Calculated properties

## portlandite (calcium hydroxide)
GGA-PBE results
highest zone-center phonon frequency with LO-TO splitting: 3713 1/cm